| Compound | Space group | System | Functional | Remark | Change in defect formation energy at -1.5% volumetric strain under hydrostatic deformation, charge state -1, Fermi level at the VBM [meV] | Change in defect formation energy at +1.5% volumetric strain under hydrostatic deformation, charge state -1, Fermi level at the VBM [meV] | ΔE_form (-2% biaxial strain, (001) plane, q = -1, EF at VBM) [meV] | ΔE_form (+2% biaxial strain, (001) plane, q = -1, EF at VBM) [meV] | Formation energy at -1% strain under [100] uniaxial stress relative to the unstrained crystal, charge state -1, energetically most favourable orientation, Fermi level at the valence band maximum [meV] | Formation energy at +1% strain under [100] uniaxial stress relative to the unstrained crystal, charge state -1, energetically most favourable orientation, Fermi level at the valence band maximum [meV] |
|---|---|---|---|---|---|---|---|---|---|---|
| alpha-quartz O₂Si | P3₂21 | Ge dopant on a Si site adjacent to Li at an interstitial site, in its lowest form at each charge | HSE06 | not checked against measurements | 110 | -101 | 338 | -282 | 28 | -121 |